DFT results

Crystal & Space group & System & Theory & Computed widest gap near the Fermi level [eV] & Computed gap between filled and empty levels [eV] & measured \\
\hline
diindium pentatelluride(I) & - & tin on the tellurium site (SnTe) (site 1 of 5), 5% Sn doping & evGW0@r²SCAN & 0.990 & 0.990 & - \\
α-rhombohedral boron & - & substitutional manganese dopant (MnB) (6-fold site), 1/48 substitution & evGW@r²SCAN & 0.551 & 0.551 & undoped B (β-rhombohedral, R-3m): band gap = 1.5 eV (approximate) \\
ordered Sc0.75In0.25N & #65 & yttrium on the scandium site (YSc) (site 3 of 3), 1/12 substitution & HSEsol & 1.738 & 1.738 & - \\
scheelite-type barium tungstate & #88 & indium on the tungsten site (InW), 1/8 substitution & DFT-PBEsol & 3.917 & 0.000 & - \\
α-SnS & Pnma & Ca substituting for Sn, 1 in 16 & PBE0-1/3 & 2.355 & 2.355 & undoped SnS (herzenbergite, Pnma): band gap = 1.1 eV (indirect) \\
Ga6InAs7 & #160 & - & CAM-B3LYP & 3.339 & 3.339 & - \\
ThRb2Cl2I4 & #12 & neutral oxygen interstitial (O_i), periodic cell with 36 atoms & DD-PBE0 & 4.748 & 4.748 & - \\
Al3In3As4Sb2 & #8 & neutral vacancy on the antimony sublattice (VSb) (next to 4 Al), periodic cell with 36 atoms & DFT-r2SCAN & 0.425 & 0.000 & - \\